{"compound": "Ir7In", "space_group": "Fm-3m", "method": "r2SCAN", "lattice parameter a [Å]": 7.799, "mass density [g cm⁻³]": 20.45, "average nearest-neighbor distance ⟨dNN⟩ [Å]": 2.757}